## amorphous In-Ga-Zn oxide (In:Ga:Zn = 1:1:4), In atom (bonded to 5 O; 2.83 Å from the defect) at interstitial H (charge -1; as H on metal; nearest metals Zn at 1.7 Å, Zn at 1.7 Å, In at 2.8 Å, Ga at 3.0 Å and Zn at 3.4 Å)
HSE06 on r²SCAN geometries results
remark: such values missed their lab check, which had only other elements; a learned potential made the glass; usually not the lowest form at this charge; the sign means little, as η is near 1
¹¹⁵In quadrupole coupling C_Q (eQV_zz/h): -237 MHz

## amorphous 1:2:1 indium-gallium-zinc oxide, In atom (bonded to 5 O at 2.03 to 2.24 Å), defect-free, quenched sample 3
LAK on r²SCAN geometries results
remark: such values missed their lab check, which had only other elements; a learned potential made the glass
¹¹⁵In quadrupole coupling C_Q (eQV_zz/h): 189 MHz

## amorphous 3:1:2 indium-gallium-zinc oxide, In atom (bonded to 5 O at 2.10 to 2.23 Å), defect-free, quenched sample 2
r²SCAN with semicore states results
remark: such values missed their lab check, which had only other elements; a learned potential made the glass
¹¹⁵In quadrupole coupling C_Q (eQV_zz/h): -186 MHz

## amorphous In-Ga-Zn oxide (In:Ga:Zn = 5:1:3), In atom (with a share of the trapped electrons; neighbours O at 2.07, 2.22, 2.23, 2.36 and 2.42 Å; nearest metal In at 3.01 Å; 2.06 Å from the defect) at an O vacancy (charge 0; the missing O was bonded to 4 In; nearest metals In at 1.7 Å, In at 1.9 Å, In at 2.1 Å, In at 2.6 Å and Zn at 3.2 Å)
LAK on r²SCAN geometries results
remark: such values missed their lab check, which had only other elements; a learned potential made the glass; it may ionize in a larger cell
¹¹⁵In quadrupole coupling C_Q (eQV_zz/h): -277 MHz
quadrupole asymmetry parameter η: 0.83

## In2O3 in the amorphous phase, In atom (bonded to 7 O at 2.18 to 2.64 Å), defect-free, quenched sample 2
r²SCAN results
remark: such values missed their lab check, which had only other elements; a learned potential made the glass
¹¹⁵In quadrupole coupling C_Q (eQV_zz/h): 123 MHz
quadrupole asymmetry parameter η: 0.38

## low-density amorphous InGaZnO4 (4.75 g/cm³), In atom (bonded to 5 O; 3.67 Å from the defect) at an O vacancy holding one H (charge +1; as H on metal; the missing O was bonded to 2 Ga and 1 Zn; nearest metals Zn at 2.0 Å, Ga at 2.5 Å, Ga at 3.3 Å, In at 3.6 Å and In at 3.7 Å)
HSE06 on r²SCAN geometries results
remark: such values missed their lab check, which had only other elements; a learned potential made the glass; includes a lasting rearrangement of the glass
¹¹⁵In quadrupole coupling C_Q (eQV_zz/h): 327 MHz

## a-InGaO (In:Ga = 2:1), In atom (bonded to 6 O at 2.07 to 2.23 Å), defect-free, quenched sample 2
HSE06 on r²SCAN geometries results
remark: such values missed their lab check, which had only other elements; a learned potential made the glass; the sign means little, as η is near 1
¹¹⁵In quadrupole coupling C_Q (eQV_zz/h): -168 MHz

## amorphous 3:1:1 indium-gallium-zinc oxide, In atom (bonded to 5 O; to 6 O without the defect; 2.63 Å from the defect) at an O vacancy (charge 0; the missing O was bonded to 3 In; nearest metals In at 1.7 Å, In at 2.0 Å, In at 2.6 Å, Zn at 3.3 Å and In at 3.6 Å)
LAK on r²SCAN geometries results
remark: such values missed their lab check, which had only other elements; a learned potential made the glass
¹¹⁵In quadrupole coupling C_Q (eQV_zz/h): 306 MHz

## amorphous 1:3:2 indium-gallium-zinc oxide, In atom (bonded to 5 O; 3.80 Å from the defect) at interstitial H (charge -1; as H on metal; nearest metals Ga at 1.6 Å, Zn at 2.0 Å, Ga at 2.6 Å, Ga at 2.9 Å and Ga at 3.0 Å)
LAK on r²SCAN geometries results
remark: such values missed their lab check, which had only other elements; a learned potential made the glass; usually not the lowest form at this charge
¹¹⁵In quadrupole coupling C_Q (eQV_zz/h): 385 MHz

## amorphous 3:2:1 indium-gallium-zinc oxide, In atom (bonded to 5 O at 2.07 to 2.17 Å), defect-free, quenched sample 2
LAK on r²SCAN geometries results
remark: such values missed their lab check, which had only other elements; a learned potential made the glass
¹¹⁵In quadrupole coupling C_Q (eQV_zz/h): 193 MHz

## a-InZnO (In:Zn = 1:2), In atom (bonded to 5 O; 3.98 Å from the defect) at an O vacancy holding one H (charge +1; as H on metal; the missing O was bonded to 1 In and 3 Zn; nearest metals Zn at 1.6 Å, Zn at 2.3 Å, In at 2.3 Å, Zn at 2.9 Å and Zn at 3.6 Å)
LAK on r²SCAN geometries results
remark: such values missed their lab check, which had only other elements; a learned potential made the glass; includes a lasting rearrangement of the glass
¹¹⁵In quadrupole coupling C_Q (eQV_zz/h): 200 MHz

## amorphous 4:2:3 indium-gallium-zinc oxide, In atom (bonded to 5 O; to 4 O without the defect; 3.15 Å from the defect) at interstitial H (charge -1; as H on metal; nearest metals In at 1.8 Å, In at 2.2 Å, Zn at 2.4 Å, In at 2.5 Å and In at 3.1 Å)
r²SCAN results
remark: such values missed their lab check, which had only other elements; a learned potential made the glass; usually not the lowest form at this charge
¹¹⁵In quadrupole coupling C_Q (eQV_zz/h): -242 MHz
quadrupole asymmetry parameter η: 0.66